monoclinic C5FeO5 in C2/c, monoclinic, at p = 1 GPa | rVV10 (remark: doubtful) | hole effective mass mh* harmonically averaged over directions 5.373 m₀
tetragonal Li2BaO2 in I41/amd, tetragonal | WC (remark: without LO-TO splitting) | maximum zone-center phonon frequency (no LO-TO splitting) 740 1/cm
MAX-phase AlTi2N, +1.5% isotropic strain within the (11-20) plane | DFT (PBEsol) | average volume per atom 13 Å³/atom
Mg3Cd2ZnS6 in P-4m2 | DFT-LDA (remark: doubtful: it includes the strain energy of another functional's geometry) | ΔEf -1.1 eV per atom